DFT results

Ba2SrW2O9 in R-3m, No. 166; WC (remark: doubtful: it includes the strain energy of another functional's geometry); energy of mixing from Ba3W2O9 and Sr3W2O9 in the R-3m structure -5.593 meV/atom